Calculated properties

the gas-phase dissociative electron attachment e⁻ + GaHBr → GaH + Br⁻ by r2SCAN-D4//ωB97X-D3(BJ) (remark: not checked against measurements) => thermochemical threshold E_th(0 K) -0.67 eV